DFT results

Nb2Ni3Si Laves phase, (10-13) facet by DFT-r2SCAN → surface energy 2.61 J/m2
Sb7(AsF6)F34 (P-1, no. 2), (-111) facet by r²SCAN+rVV10 → surface energy 0.14 J/m2
Ca2Pd3Cu (R-3m, no. 166), (11-23) facet by DFT-r2SCAN → surface energy 1.14 J/m2
WMo7F48 (Im-3m, no. 229), (310) facet by r²SCAN+rVV10 → surface energy 0.03 J/m2
Ti2Si (I4/mcm), (112) surface by DFT-r2SCAN → surface energy 2.36 J/m2
Cs2Pb2Te3 (I213, no. 199), (310) facet by r²SCAN+rVV10 → surface energy 0.21 J/m2
Tl2Hg3Te4 (C2/c, no. 15), (10-1) facet by r²SCAN+rVV10 → surface energy 0.30 J/m2
Ba7TiW8O32 (P1, no. 1), (-121) facet by DFT-r2SCAN (remark: may be polar) → surface energy 0.52 J/m2